{"formula": "Cu₂ZnGeTe₄", "sg": "I-4, #82", "case": "Ca dopant on a Cu site (site 2 of 2), site fraction 1/8", "xc": "DFT (PBEsol)", "substitution energy [eV]": -1.5}
{"formula": "ordered In₀.₁₂₅Al₀.₈₇₅N", "sg": "Pm, #6", "case": "As dopant on a N site (site 5 of 8), site fraction 1/16", "xc": "LAK", "remark": "doubtful: it includes the strain energy of another functional's geometry", "substitution energy [eV]": 5.9}
{"formula": "Ag₂GaBO₄", "sg": "I-4, #82", "case": "Cd dopant on a Ga site, site fraction 1/5", "xc": "SCAN+rVV10", "remark": "doubtful: it includes the strain energy of another functional's geometry", "substitution energy [eV]": 3.3}
{"formula": "Ti₃Ru₂Cu", "sg": "P4/mmm, #123", "case": "Mn dopant on a Cu site, site fraction 1/4", "xc": "PET-OMat-S (machine-learned potential)", "substitution energy [eV]": -0.5}
{"formula": "Rh₂NiZn₄", "sg": "I4/mmm, #139", "case": "Au dopant on a Zn site, site fraction 1/16", "xc": "vdW-DF2", "remark": "doubtful: it includes the strain energy of another functional's geometry", "substitution energy [eV]": 0.9}
{"formula": "Mo₆IrCu", "sg": "Pm-3, #200", "case": "Pt dopant on a Cu site, site fraction 1/4", "xc": "SevenNet-0 (machine-learned potential)", "substitution energy [eV]": -1.2}
{"formula": "Mg3TaIr4", "sg": "P4/mmm", "case": "Pt substituting for Ir, 1 in 16", "xc": "DFT (PBEsol)", "substitution energy [eV]": -0.6}
{"formula": "wurtz-stannite MgCu₂SiS₄", "case": "Sb dopant on a Si site, site fraction 1/4", "xc": "optPBE-vdW", "substitution energy [eV]": 2.4}